Task: estimate the GGA-PBE result for the (010) surface of PtNiSi2 in Pmc21 (5.9 Å film).
Answer: electron work function 4.74 eV